DFT results

At the DFT-PBEsol level, Ga substituting for Ge (site 1 of 8) in Y4FeGe8 (space group Pmm2) (1 in 16) shows a density of states within about 0.4 eV of the Fermi energy of 0.561 states/eV per atom, a spin polarization P close to the Fermi level of -7.31 %, a net μ_spin per cell of 1.388 μ_B and a maximum site-projected spin moment of 0.630 μ_B.
At the DFT-r2SCAN level, the (110) surface of Ti3Ru2 (space group P4/mmm) (6.5 Å film) shows a mean NN distance of 2.587 Å, a film thickness (nucleus to nucleus) of 4.352 Å and a shortest interatomic distance d_min of 2.525 Å.
At the DFT-HSE06 level, HfZrO4 (space group Pmn21) shows an absorption edge at α = 10 μm⁻¹ of 6.108 eV, a R at 589 nm of 15.31 %, a RI at 589 nm of 2.286, an extinction coefficient κ (λ = 589 nm) of 0.000, a RI at 193 nm of 3.135 and an extinction coefficient κ (λ = 193 nm) of 0.304.
At the DFT-r2SCAN level, Ge substituting for Ni in Ba2NiBiO6 (space group Fm-3m) (1 in 4) shows a lattice parameter along the a axis of 8.189 Å, a ⟨d_NN⟩ (dopant site, 6-fold coordination) of 1.915 Å and a volumetric strain based on volume per atom of 0.832 %.
At the DFT (LDA) level, the (110) surface of AlAg2Mn2S6 (space group #12) (9.7-Å-thick slab) (remark: doubtful: it includes the strain energy of another functional's geometry) shows a surface energy per unit area of 0.80 J m-2.
At the r2SCAN+rVV10 level, Zn substituting for Cu in Ag3CuF8 (space group R-3m) (1 in 4) shows a net μ_spin per cell of 3 μ_B and a maximum site-projected spin moment of 1.077 μ_B.
At the r2SCAN+SOC level, Au8Sc3Hf3 (space group #38) shows a calculated band-gap energy of 0.00 eV.
At the DFT-HSE06 level, Ga at the Sn position in SnSb2Te4 (space group #166) (doped with 25% gallium) shows a calculated widest band gap in the vicinity of the Fermi level of 0.381 eV and a calculated HOMO-LUMO energy gap ΔE_HL of 0.000 eV.
According to DFT-HSE06, the (100) surface of Sc3SiN (space group #127) (9.1-Å-thick slab) has a calculated band-gap energy of 0.00 eV.
At the DFT-HSE06 level, the (100) surface of ReCaBa2O6 (space group #87) (5.9-Å-thick slab) (remark: doubtful: it includes the strain energy of another functional's geometry) shows a surface energy per unit area of 0.89 J m-2.
According to vdW-DF2, the (100) surface of VBaAs2O8 (space group #12) (8.2-Å-thick slab) has an electron affinity (EA) of 6.53 eV.
According to DFT-r2SCAN, Rh at the Nb position in ilmenite-type NbLiO3 (space group #148) (sublattice concentration 1/8) has a net μ_spin per cell of 2 μ_B and a maximum site-projected spin moment of 0.897 μ_B.